First-principles data

Task: estimate the HSE06 on r²SCAN geometries result for a Zn atom (bonded to 5 O; 2.47 Å from the defect) at interstitial H (charge -1; as a hydroxyl; nearest metals Zn at 2.4 Å, Zn at 2.4 Å, Zn at 2.5 Å, In at 2.7 Å and Ga at 2.8 Å) in amorphous InGaZnO4 (remark: such values missed their lab check; a learned potential made the glass; metals trap two of the electrons, and in HSE06 such forms are almost never as stable as charge +1; includes a lasting rearrangement of the glass).
Answer: ⁶⁷Zn quadrupolar coupling constant C_Q 22.4 MHz